At the rev-vdW-DF2 level, an ordered monolayer of the amine C10H6F17N (R-NH2 → RNH2*, R = 1H,1H,2H,2H-perfluorodecyl) on adsorbate-free monoclinic ZrO₂(001) surface (molecules packed at 1.86 per nm², 1 to a cell) (remark: this kind of calculation missed its lab check) shows a film thickness from the topmost atom of the uncoated substrate to the topmost atom of the monolayer, ignoring hydrogen of 8.2 Å. At the rev-vdW-DF2 level, an ordered monolayer of the thiol C6HF5S (R-SH → RS* + H*, R = pentafluorophenyl, H* on a surface anion) on clean wz-ZnO(101̄0) surface (molecules packed at 2.98 per nm², 1 to a cell) (remark: this kind of calculation missed its lab check) shows a film thickness from the topmost atom of the uncoated substrate to the topmost atom of the monolayer, ignoring hydrogen of 6.1 Å. At the rev-vdW-DF2 level, an ordered monolayer of the aminosilane C16H37NSi (O-H* + R-SiMe2(NMe2) → O-SiMe2R* + HNMe2, R = dodecyl) on hydroxylated rutile SnO2(110), with 4.7 terminal OH and 4.7 bridging OH per nm² (molecules packed at 2.33 per nm², 1 to a cell) (remark: this kind of calculation missed its lab check; sensitive to the slab's thickness) shows a film thickness from the topmost atom of the uncoated substrate to the topmost atom of the monolayer, ignoring hydrogen of 9.2 Å. According to rev-vdW-DF2, an ordered monolayer of the thiol C2H6S (R-SH → RS* + ½ H2, R = ethyl) on bare Rh(111) surface (molecules packed at 4.6 per nm², 2 to a cell) (remark: this kind of calculation missed its lab check) has a film thickness from the topmost atom of the uncoated substrate to the topmost atom of the monolayer, ignoring hydrogen of 4.1 Å. According to rev-vdW-DF2, an ordered monolayer of the thiol C7H8S (R-SH → RS* + H*, R = benzyl, H* on a surface anion) on clean rutile TiO₂(110) (molecules packed at 2.61 per nm², 1 to a cell) (remark: this kind of calculation missed its lab check; sensitive to the slab's thickness) has a film thickness from the topmost atom of the uncoated substrate to the topmost atom of the monolayer, ignoring hydrogen of 4.3 Å. At the rev-vdW-DF2 level, an ordered monolayer of the phosphonic acid C12H27O3P (R-PO(OH)2 → RPO3* + H2, R = dodecyl) on bare Al(111) surface (molecules packed at 3.63 per nm², 1 to a cell) (remark: this kind of calculation missed its lab check) shows a film thickness from the topmost atom of the uncoated substrate to the topmost atom of the monolayer, ignoring hydrogen of 13.1 Å. According to rev-vdW-DF2, an ordered monolayer of the alcohol C8H18O (R-OH → RO* + ½ H2, R = octyl) on bare (110)-oriented RuAl surface (molecules packed at 5.32 per nm², 2 to a cell) (remark: this kind of calculation missed its lab check; r2SCAN+rVV10's magnetism here may be an artefact) has a film thickness from the topmost atom of the uncoated substrate to the topmost atom of the monolayer, ignoring hydrogen of 10.1 Å. At the rev-vdW-DF2 level, an ordered monolayer of the amine C6H7N (R-NH2 → RNH2*, R = phenyl) on bare Au(111) (4.58 molecules per nm², 2 per cell) (remark: this kind of calculation missed its lab check; without the herringbone reconstruction; no molecule is bonded to the surface) shows a film thickness from the topmost atom of the uncoated substrate to the topmost atom of the monolayer, ignoring hydrogen of 6.7 Å.